Nb diffusing by the vacancy mechanism in hexagonal titanium diboride (space group P6/mmm) (Ti-site substitutional–vacancy pair, vacancy also on the Ti site) was studied in DFT (r2SCAN) (remark: not checked against measurements; may not be converged with the cell's size), where its E$_{b}$(solute–vacancy), with E$_{b}$ > 0 for attraction equals 0.28 eV.
Within DFT (r2SCAN), the (0001) surface of hexagonal zinc monosulfide (space group P6$_{3}$mc) (18.8 Å WZ slab, stepped termination (2D cell 7.62 Å, 7.62 Å, 60°), Zn site 2.40 Å inward of one face's outermost atom) (remark: may depend on the slab's thickness) is found to have a q$_{Bader}$ of 0.93 e and a nearest Zn–S separation of 2.328 angstrom.
Within HSE06 on r2SCAN geometries, an O atom (bonded to 2 In and 1 Ga; 3.30 Å from the defect) at an O vacancy (charge +2; the missing O was bonded to 3 In and 1 Zn; nearest metals In at 2.2 Å, In at 2.4 Å, Zn at 2.7 Å, In at 2.7 Å and Zn at 2.9 Å) in amorphous indium gallium zinc oxide with an atomic ratio of In:Ga:Zn = 3:1:1 (remark: such values missed their lab check; a learned potential made the glass) is found to have a nuclear quadrupole coupling constant C_Q of ¹⁷O of 5.74 MHz.
Within DFT (r2SCAN), an O atom (bonded to 3 Hf at 1.98 to 2.17 Å; 3.7 Å from the defect's centre; 4.4 Å into the monoclinic HfO2(010) from the electrode's outer plane) at C on O's site (1.3 Å outside the electrode's outer plane) in a stack of monoclinic HfO2(010) between Pt(111) electrodes (remark: one small model of the interface; atoms move off their sites) is found to have a topological (Bader) charge of O in the ground state of -1.32 e and a number of electrons gained by the core-ionized atom in bands within ~1 eV of E$_{F}$ of 0.00.
polar o-HfO$_{2}$ with 6.25% of the cations replaced by Ca and 3.12% of the O sites left vacant as compensation (epitaxially strained to the (001) plane of the polar phase at 0% biaxial strain, in its own lowest-energy orientation, single Hf$_{30}$Ca$_{2}$O$_{62}$ SQS) was studied in DFT-PBEsol (remark: not checked against measurements), where its energy relative to the polar o-phase (Pca2_1) film equals 0.0 meV per formula unit.
The recoil ejection of TiO2 from the surface of initially clean TiN(100) in which N is replaced by 2 O, 1.4 per square nanometre (TiO$_{2}$ with its shared ligands kicked outward normal to the surface, its Ti bonded to 4 surface N atoms and its O atoms making 4 bonds to surface Ti, Ti 1.65 Å under the uppermost atom, 0.71 nm², 0 K) was studied in r2SCAN+rVV10 on r2SCAN geometries (remark: not checked against measurements), where its neutral TiO$_{2}$ removal energy at frozen geometry equals 12.19 eV.
Within rev-vdW-DF2, the band of the antisymmetric Si-C stretch of CH3 bonded to Si (mixed with the rock of CH3 bonded to Si; 2 modes per cell) at the reacting site before the step SiMe3* → SiMe2* + Me* (earlier: SiMe3(NMe2) dissociates at its bond to NMe2) on clean Al(111) (lateral cell size 1.1 nm²) is found to have a d$_{avg}$ of the bonds involved in the stretching mode of 1.899 angstrom.
Within hybrid DFT (HSE06), the S-vacancy pair (S$_{\mathrm{N}}$–Vac$_{\mathrm{Al}}$) in aluminium nitride (charge 0, spin 1, about Cs symmetry, nucleus: S with 3 Al at 2.25 Å, part of the defect, 2.98 Å from the atom with the most spin) (remark: the isotropic part lacks core polarization) is found to have a ³³S HFC tensor principal component (smallest in magnitude) of 22.3 MHz, a principal component of A(³³S) with the second-largest magnitude of 24.7 MHz and a largest-magnitude principal value of the ³³S hyperfine tensor of 33.0 MHz.
Within PBEsol on HSE06 geometries, substitutional Fe on the B site in c-boron nitride (charge 0, spin 5/2, about Td symmetry, nucleus: Fe with 4 N at 1.81 Å, part of the defect and with the most spin) (remark: transition-metal guests' couplings missed their lab check; the orbital term is left out, and may be large) is found to have an isotropic ⁵⁷Fe hyperfine coupling constant A$_{iso}$ of -8.97 MHz and a ⁵⁷Fe dipolar hyperfine parameter A$_{dip}$ (A∥ = A$_{iso}$ + 2A_dip) of 0.00 MHz.
The reaction Al(NMe3)* + NMe3(g) → Al(NMe3)2* at a top Al atom (originally bonded to 3 F and 3 O) on fluorinated α-phase Al$_{2}$O$_{3}$(0001) with 10.2 F per square nanometre (with surface reconstruction, 1.37 nm² surface cell) was studied in r2SCAN+rVV10 (remark: not checked against measurements; a state may be metastable; the surface has many rebuilt forms, and lower ones may exist), where its reaction energy of the ligand's uptake equals -0.33 eV.
Within HSE06 ΔSCF on r2SCAN+rVV10 geometries, a surface O atom (bonded to H and Sn, and to Zn of the adsorbate; donating an H bond to O; 0.1 Å above the adsorbate-free surface's top heavy atom) beside the adsorbed product of the step O-ZnEt* + H2O → O-Zn(OH)* + C2H6 (earlier: ZnEt2 binds at O-H and loses Et as C2H6) on hydroxylated rutile SnO2(110), with 4.7 terminal OH and 4.7 bridging OH per nm² (coverage 0.78 per nm²) (remark: its lab check passed, but had no case like this; the product may have lower forms) is found to have an O 1s BE (vs. E$_{vac}$ of the adsorbate-free surface, one-point calibration to experiment) of 537.13 eV and an O 1s binding energy shift relative to the substrate peak of 1.09 eV.
Within HSE06 on r2SCAN geometries, nickel on the indium sublattice at the In-core 90° Shockley partial dislocation in cubic indium monophosphide (space group F$\bar{4}$3m) (Burgers vector 1/6⟨112⟩, line along ⟨110⟩, glide plane (111), core structure: glide set, with the double-period reconstruction, one defect per 16.7 Å of line) (remark: the same calculation in r2SCAN missed its lab check in Si; includes the potential of a charged line, which depends on the cell) is found to have an E$_{b}$ to the dislocation (E$_{b}$ > 0 attractive), E$_{F}$ − E$_{VBM}$ = 0.82 eV of 0.88 eV and an E$_{b}$ to the dislocation (E$_{b}$ > 0 attractive), E$_{F}$ − E$_{VBM}$ = 1.35 eV of 0.18 eV.